DFT results

r2SCAN gives Sr6CdHf(BO3)6 in R-3 a mass per unit volume of 4.83 g cm⁻³, an energy above the lowest-energy combination of other phases of -2 meV per atom and an E_coh of 6.33 eV per atom.
r²SCAN+rVV10 gives CeSbTe in Pnma a surface energy γ of the lowest-energy face in its most stable termination of 0.46 J/m2.
r²SCANh predicts that Sc10Se19 in P42/n has a magnetic moment per atom of 0.00 Bohr magnetons per atom.
r2SCAN gives EuAuHg2(010) in Cmcm (remark: on (010), next to Au and Eu) a r2SCAN activation energy for H2 dissociation from the gas phase of 0.762 eV, a H2 dissociated-state energy with the fragments next to each other (r2SCAN meta-GGA) of 0.52 eV and a transition-state energy ETS for dissociative adsorption of H2 (r²SCAN) of 0.76 eV.
r2SCAN gives AgZn2BO4 in I-42m a mass per unit volume of 6.27 g cm⁻³, an energy above the lowest-energy combination of other phases of 45 meV per atom and an E_coh of 4.56 eV per atom.
HSE06 predicts that Ag(NO3)2 in C2/c has a theoretical band gap Eg of 1.54 eV.
r2SCAN predicts that a V_Al^{0} center in ScPtAl in Pnma has a total magnetic moment difference (cell with one vacancy minus perfect cell) of 0.00 μB.
r2SCAN gives Bi12CoIn3O28 in C2 a ΔHf of -1.24 eV per atom.
derived from HSE06, and from the study of self-trapping (r²SCAN+rVV10, with the carrier's self-interaction removed), with any spin-orbit correction gives C6O3N6 in P63/m a theoretical bandgap with any SOC correction, minus the depth of the hole polaron level of 4.01 eV.
the study of doping limits (r²SCAN, against HSE06's band edges) gives AgCu2PS4 in Pmn21 an E_CBM − E_pin for n-type doping of 1.47 eV.
r2SCAN predicts that SrNb2O6 in Pbcn has a mass per unit volume of 5.07 g cm⁻³, an energy above the lowest-energy combination of other phases of 13 meV per atom and an E_coh of 6.64 eV per atom. Measurements on SrNb2O6 (monoclinic, P21/c) find a density of 5.11 g/cm³ (298 K).
the study of a defect (r²SCAN+rVV10, against HSE06's band edges) gives a H_i center in Ho2MgTe4 in Fd-3m a defect formation energy at mid-gap under the most favorable growth conditions of 1.63 eV.
r²SCAN+rVV10 predicts that Y3C2 in Fddd (remark: the magnetic order is undecided) has a maximum magnetic moment on an individual atom of 0.05 μB, a volume magnetization μ0M of 0.11 T and an absolute DOS spin polarization at EF of 46 %.
B3LYP predicts that In7Ga24AlO48 in Cm has a magnetic moment per atom of 0.00 Bohr magnetons per atom.
r²SCAN+rVV10 gives BaZnIn in Pnma a shear modulus G of 18 GPa and a Young's modulus E of 45 GPa.
r2SCAN gives La2SnSb in Cmcm a ΔHf of -1.21 eV per atom.
r²SCAN+rVV10 predicts that InAsSe in C2/m has a shear modulus G of 16 GPa and a Young's modulus E of 42 GPa.
r2SCAN predicts that TiW2Re(112) in Immm has a surface energy σ of 3.25 J/m2.
r2SCAN predicts that an O_i center in Ag4Zn3Al2 in P-1 has a binding energy Eb of one inserted O atom of 2.81 eV, a volume change on inserting one O atom of 11.4 Å³ and a change in total cell magnetisation on addition of one oxygen atom of 0.00 μB.
HSE06 predicts that YRhO3 in Pnma has a magnetic moment per atom of 0.00 Bohr magnetons per atom.
HSE06, as a correction to r²SCAN+rVV10 predicts that CdAlAsSe(11-20) in R3m has an ionization potential from the HSE06 hybrid functional of 5.93 eV and an EA (HSE06) of 3.92 eV.
r2SCAN predicts that AcIr2Zn4 in P42/mnm has a shear modulus G of 26 GPa and a Young's modulus E of 73 GPa.
r²SCAN+rVV10 gives Zr4O5N2 in I4cm a mean atomic volume of 11.9 A^3/atom.
r2SCAN predicts that Hf6C in P-31m has a magnetic moment per atom of 0.00 Bohr magnetons per atom.